## Na2AlFeO4 (P2/m)
GGA-PBEsol results
V/N: 10.0 A^3/atom